compound; space group; method; remark; static dielectric constant (at 0 K)
Ca5Ti4O13; No. 36; r2SCAN+rVV10 with PBEsol's Born charges and ε∞; "this method missed its lab check; functionals disagree over twofold along one direction; the cell is polar, so this may be a frozen ferroelectric's response"; 173.0